| Compound | Symmetry | Case | Method | Remark | Surface energy per unit area [J/m^2] |
|---|---|---|---|---|---|
| SrAu5Zn | I-4m2 | (100) surface, 3.6 Å film | DFT (r2SCAN) | - | 0.97 |
| Fe-Co-Ni compound Fe₃CoNi | R3m, #160 | (112̄0) face, 6.1 Å thick layer | DFT (PBEsol) | not the ground state | 2.69 |
| Ir-Rh-In compound IrRh₄In₅ | P4/mmm, #123 | (110) face, 8.8 Å thick layer | DFT (PBEsol) | - | 1.44 |
| ZrTiAs2 | P63mc | (11-20) surface, 5.5 Å film | hybrid DFT (HSE06) | doubtful: it includes the strain energy of another functional's geometry | 1.48 |
| Sr-Mg-In compound Sr₂MgIn₂ | P4/mbm, #127 | (100) face, 7.9 Å thick layer | r2SCAN+D3(BJ) | - | 0.74 |
| Co-Pt-Ni compound Co₂PtNi₄ | Imm2, #44 | (100) face, 3.8 Å thick layer | MACE-MPA-0 (machine-learned potential) | - | 2.28 |
| magnesium zinc selenide MgZn₄Se₅ | I4̄, #82 | (100) face, 13.5 Å thick layer | PET-OMat-S (machine-learned potential) | - | 0.62 |
| barium copper chromium telluride BaCuCrTe₃ | P2₁/m, #11 | (010) face, 10.5 Å thick layer | r2SCAN+rVV10 | doubtful: it includes the strain energy of another functional's geometry | 0.68 |
| Ga2Sn2Bi | I4/mmm | (101) surface, 3.8 Å film | DFT (PBEsol) | - | 0.62 |
| TaPt5 | Cmmm | (010) surface, 17.7 Å film | MACE-MPA-0 (machine-learned potential) | - | 1.54 |
| Rb₂Au₂SeTe(010) | Amm2, #38 | 10.5 Å thick layer | HSEsol | doubtful: it includes the strain energy of another functional's geometry | 0.15 |
| Ti-Pd-In compound Ti₃Pd₄In₂ | P3̄m1, #164 | (0001) face, 8.5 Å thick layer | DFT (r2SCAN) | - | 1.86 |
| W-Mo compound W₅Mo₃ | P4/mmm, #123 | (110) face, 4.4 Å thick layer | r2SCAN+SOC | doubtful: it includes the strain energy of another functional's geometry | 3.20 |
| lanthanum scandium bismuth antimonide La₂Sc₂BiSb | I4mm, #107 | (100) face, 6.8 Å thick layer | SevenNet-0 (machine-learned potential) | - | 0.70 |
| La-Y-Ag compound LaYAg₂ | Fm3̄m, #225 | (110) face, 10.4 Å thick layer | hybrid DFT (HSE06) | doubtful: it includes the strain energy of another functional's geometry | 0.89 |
| Hf-Nb-Ru compound Hf₅NbRu₆ | Immm, #71 | (001) face, 20.3 Å thick layer | BEEF-vdW | doubtful: it includes the strain energy of another functional's geometry | 2.20 |
| TaAsO₅(100) | P4/n, #85 | 10.0 Å thick layer | DFT (r2SCAN) | - | 1.34 |
| palladium platinum germanide Pd₂PtGe₂ | Cmc2₁, #36 | (100) face, 7.6 Å thick layer | HSEsol | doubtful: it includes the strain energy of another functional's geometry | 1.38 |
| Ti-Nb-Co compound Ti₄NbCo₅ | P4/mmm, #123 | (110) face, 8.2 Å thick layer | PET-OMat-S (machine-learned potential) | - | 1.76 |
| tantalum molybdenum nitride TaMoN | R3m, #160 | (112̄0) face, 4.4 Å thick layer | rev-vdW-DF2 | doubtful: it includes the strain energy of another functional's geometry | 2.86 |
| Sc-Rh-Pd-Ga compound Sc₃Rh₂PdGa₃ | P6̄2m, #189 | (101̄0) face, 12.4 Å thick layer | PET-OMat-S (machine-learned potential) | - | 1.52 |
| WPd2Ag | P4/mmm | (110) surface, 7.9 Å film | r2SCAN+D3(BJ)-ATM | - | 2.15 |
| yttrium iridium germanide YIrGe | Pnma, #62 | (010) face, 4.3 Å thick layer | HISS | doubtful: it includes the strain energy of another functional's geometry | 1.63 |
| scandium sulfide Sc₅S₂ | C2/c, #15 | (100) face, 14.5 Å thick layer | DFT (PBEsol) | - | 1.47 |